- SiF2 adsorbed on the bare (0001) facet of Ru, coverage 0.99 per nm², intact: r2SCAN+rVV10 shortest bond from adsorbate Si to surface Ru 2.36 Å, maximum change in Si–F bond length upon adsorption 0.024 Å